{"compound": "MnAu2Zn", "space_group": "Fm-3m", "method": "r2SCAN", "cell volume per atom [A^3/atom]": 16.0}